Calculations on Cd7SeSTe5 (Cm) (on the lattice of Hg7SeSTe5) with SCAN yield a harmonic average of the effective mass of holes over crystal directions of 0.184 m₀. Calculations on Sn4SSe3 (Pm) with rev-vdW-DF2 (remark: doubtful) yield a harmonic average of the effective mass of holes over crystal directions of 0.394 m₀. With DFT (PBE), we obtain for GaAlN2 (P3m1) a harmonic average of the effective mass of holes over crystal directions of 0.673 m₀. With DFT (r2SCAN), we obtain for Al5P2As3 (R3m) (under biaxial strain of +1% in the (0001) plane) a harmonic average of the effective mass of holes over crystal directions of 0.308 m₀. Calculations on Hf3ZrO8 (P-42m) with DFT (LDA) (remark: doubtful) yield a harmonic average of the effective mass of holes over crystal directions of 1.239 m₀. With BLYP, we obtain for La2ScAlO6 (R-3) (under biaxial strain of +0.8% in the (0001) plane) a harmonic average of the effective mass of holes over crystal directions of 1.041 m₀. With DFT (PBE), we obtain for ScInAl2N4 (P3m1) (under biaxial strain of -1.5% in the (11-20) plane) a harmonic average of the effective mass of holes over crystal directions of 0.745 m₀, a total energy per atom referenced to zero strain of 5.040 meV atom⁻¹ and an avg. in-plane stress (+ = tension) of -4.093 GPa. With PBE+D3, we obtain for Mg2ZnCdO4 (P-4m2) (uniaxial [110] strain of +1%) (remark: doubtful) a harmonic average of the effective mass of holes over crystal directions of 0.735 m₀.